Calculated properties

r²SCAN+rVV10 gives Sr3MgO (Pm-3m) a unscreened plasma energy of free electrons of 3.08 eV, a lowest plasmon of 4.23 eV, a width of clear window above plasmon of 0.00 eV, a sunlight absorbed by an opaque piece of 53 %, a daylight through a 10 nm film of 48 % and a mean interband ε2 from 800 to 2500 nm of 12.
r2SCAN gives recoil-free γ-ray resonance absorption by tin-119 in Sn4P3 (R-3m) a mean isomer shift against CaSnO3 or SnO2 of 2.74 mm/s.
r2SCAN predicts that YRhP (P-6m2) has a colour CIELAB (L*) of 78, a colour CIELAB (a*) of 4, a colour CIELAB (b*) of 8 and a colour CIELAB (C*) of 9.
r²SCAN+rVV10 shifted to the HSE06 gap predicts that Ag2Mg3Br8 (C2/m) has a refractive index at long wavelengths of 1.91, an electronic permittivity of 3.64, a refractive index at 589 nm of 1.95, a birefringence at long wavelengths of 0.053, a birefringence at 589 nm of 0.060 and a Abbe number of 30.
r2SCAN gives SrPdGe2 (R-3m) a wavelength (dip in reflectance) of 410 nm and a reflectance (dip in reflectance) of 38 %.
r2SCAN predicts that BaLa8Co4 (I4/m) has a permittivity at 633 nm (ε1) of -4.9 and a permittivity at 633 nm (ε2) of 20.
r²SCAN+rVV10 predicts that Tl2BiPuS4 (P2/m) has a hole mass (at 15° from a) of 44 m_e and a hole mass (along b) of 50 m_e.
r²SCAN+U gives Ce4MoO10 (R-3m) a volume of 12.7 Å³ per atom.
HSE06 predicts that C14H18Cl2N2O2Ti (Cc) has a theoretical least direct gap of 4.49 eV and a theoretical band gap with spin-orbit coupling of 4.49 eV.
r²SCAN+rVV10 gives RbNiPuSe3 (P21/m) a formation energy of -1.29 eV per atom.
r2SCAN gives ZrAuSb2 (Amm2) a permittivity at 633 nm (ε1) of -1.2 and a permittivity at 633 nm (ε2) of 19.
r²SCAN+rVV10 gives CdH2Cl2 (C2/m) a nearest neighbours (H–H) of 0.74 Å and a nearest neighbours (Cd–Cl) of 2.64 Å.
r2SCAN gives SrAu (Cmcm) a states at the Fermi level per eV per atom of its element (Sr 4d) of 0.73 and a states at the Fermi level per eV per atom of its element (Au 5d) of 0.045.
r²SCAN+rVV10 gives PmLuSe3 (Cmcm) (remark: 4f levels left out) a theoretical band gap of 0.70 eV.
r2SCAN predicts that Co2Ni2Pt (C2/m) has an interband ε2 (0.5 eV) of 98, an interband ε2 (0.75 eV) of 61, an interband ε2 (1 eV) of 40, an interband ε2 (1.25 eV) of 33, an interband ε2 (1.5 eV) of 29 and an interband ε2 (2 eV) of 25.
r²SCAN+U+rVV10 predicts that TlAg2CrCl8 (P2/m) has a distance to the next valence band of its spin of 0.02 eV.